Compound, Space group, Case, Theory, Result
Ag3Sn, Pmmn, on the lattice of Cu3Sn, rSCAN, D(E) averaged from about 0.2 eV below to about 0.2 eV above E_F 0.215 states/eV per atom
tetragonal SrZrO2Br2, "P4mm, No. 99", -, GLLB-SC, electron effective mass m* 1.11 mₑ